Computed values

Q: What does r2SCAN+rVV10 give for the band of the C-C stretch of CH bonded to two C and Ru (mixed with the bend of CH bonded to two C and Ru; the higher in wavenumber of 2 such; 2 modes per cell) at the reacting site after the step O-H* + RuCp2 → O-Ru(C5H5)* + CpH on α-cristobalite SiO2(101) with 4.9 single silanols per nm² (1.6 nm² cell) (remark: the product may have lower forms)?
A: The mean length of the stretching bonds is 1.436 Å, the Cartesian force constant between the bond's two atoms (along the bond) is 27.5 eV/Å² and the share of the named motion in the band is 80 %.